Task: estimate the RPBE ΔSCF on r2SCAN+rVV10 geometries result for an O atom (bonded to 3 Ru of the surface) of adsorbed atomic O on (2×2)-O_hcp/Ru(0001) at θ_O = 0.25 (surface coverage 0.99 nm⁻²) (remark: a bond of the surface opens).
Answer: core-level O 1s binding energy (from the Fermi level, calibrated to one measured line) 530.18 eV

Q: What does HISS give for hydrogen interstitial close to the amorphous Al2O3/amorphous InGa3Zn2O8 interface (0.6 Å from interface 1 in a-InGa3Zn2O8, bonded to 1 O for q = +1 and to 1 Zn for q = -1) (remark: one site in one model; the same calculation in HSE06 missed its lab check)?
A: The effective correlation energy U (charge 0) is -3.96 eV.

Task: estimate the RPBE//r2SCAN+rVV10 result for the ligand transfer F* + BCl3 → Cl* + BFCl2, which hands Cl to a top Al atom (originally bonded to 5 F) on 5-fold site of α-AlF3(01-12) (surface area of 1.92 nm² per cell) (remark: not checked against measurements).
Answer: adsorption energy before reaction (negative if bound) 0.17 eV and reaction energy (from the separated reactants to the adsorbed products, before desorption) 0.63 eV

Task: estimate the HSE06 hybrid DFT result for N substituting for Sb in gallium antimonide.
Answer: distance from the N atom to its nearest neighbour, Ga (charge 0) 2.12 Å, displacement of the N atom from the lattice site (charge 0) 0.01 Å, distance from the N atom to its nearest neighbour, Ga (charge -1) 2.08 Å and displacement of the N atom from the lattice site (charge -1) 0.02 Å

Q: What does transition-state theory on HSE06-D3(BJ)//r2SCAN+rVV10 give for HCOOH adsorbed on amorphous Si3N4 with 4.3×10¹⁴ cm⁻² NH2 and 4.3×10¹⁴ cm⁻² NH (A = 1.16 nm² per cell) (remark: not checked against measurements; one patch of a glass that a learned potential made; the slab has a lower form)?
A: The Arrhenius activation energy of molecular desorption (250 °C) is 0.97 eV, the log10 of the rate constant of molecular desorption in s⁻¹ (150 °C) is 5.9, the log10 of the rate constant of molecular desorption in s⁻¹ (250 °C) is 8.1, the log10 of the rate constant of molecular desorption in s⁻¹ (350 °C) is 9.6 and the log10 of the rate constant of molecular desorption in s⁻¹ (450 °C) is 10.7.

Task: estimate the transition-state theory on HSE06-D3(BJ)//r2SCAN+rVV10 result for the reaction Cl* + H* → HCl(g) (recombinative desorption) at neighbouring atoms of two dimers in one row (Si-Cl and Si-H) on otherwise clean pseudomorphic Si0.25Ge0.75(001)-2×1 on Si (−3.0% in-plane strain) (A = 2.36 nm² per surface cell) (remark: r2SCAN+rVV10 missed its lab check on barriers; a state with two lone dangling bonds may have a lower, spin-polarized form; one random arrangement of the alloy; the products lie above the transition state; the saddle may be that of another motion).
Answer: log10 of the rate constant of crossing the barrier in s⁻¹ (300 °C) -4.9, log10 of the rate constant of crossing the barrier in s⁻¹ (400 °C) -2.0 and log10 of the rate constant of crossing the barrier in s⁻¹ (500 °C) 0.1

Q: What does ωB97M-V/SMD//B3LYP-D4 give for the splitting of Si(OH)F2-OH at its Si-O bond by HF with water as the solvent (3 additional explicit H₂O, etchant at 1 mol L⁻¹, associative reaction path) (remark: this method missed its lab check; the vibrations don't confirm a saddle)?
A: The Gibbs energy of the third transition state relative to the separated reactants (Si-O breaks, 25 °C) is 22.3 kJ/mol.

Task: estimate the ωB97M-V/SMD//B3LYP-D4 result for the aqueous cleavage of the Ge-Ge bond of GeH3-GeH3 (a cluster model of germanium) by OH⁻ (3 further explicit waters, etchant at 1 mol/L, direct path with no adduct) (remark: this method missed its lab check; ωB97M-V's barriers for Ge and SiGe are far above those from measured etch rates).
Answer: gas-phase electronic part of the Gibbs energy barrier at 25 °C -1.5 kJ/mol, continuum solvation part of the Gibbs energy barrier at 25 °C 64.0 kJ/mol, zero-point part of the Gibbs energy barrier at 25 °C -4.1 kJ/mol, thermal enthalpy part of the Gibbs energy barrier at 25 °C -0.1 kJ/mol and entropic (-TΔS) part of the Gibbs energy barrier at 25 °C 46.5 kJ/mol